Simulation summary

r2SCAN predicts that an O atom (bonded to 2 Ga and 1 Zn; 3.66 Å from the defect) at interstitial H (charge +1; as a hydroxyl; nearest metals Zn at 2.5 Å, Zn at 2.5 Å, In at 2.7 Å, Ga at 3.0 Å and Ga at 3.0 Å) in amorphous InGaZnO₄ cooled from the melt at 270 K/ps (remark: not checked against measurements; a learned potential made the glass; without the cell's charged background, about 0.2 eV higher per unit of positive charge; with the core hole its sign may differ) has an O 1s BE shift (initial state only) vs. mean O BE of the defect-free film of 0.26 eV and an initial-state ΔBE(O 1s) vs. the same atom without the defect of 0.04 eV.